When the (110) surface of HgTe in F-43m (11.5 Å film) is calculated with PET-MAD-S 1.6 (machine-learned potential), the E_surf is 0.19 J m⁻².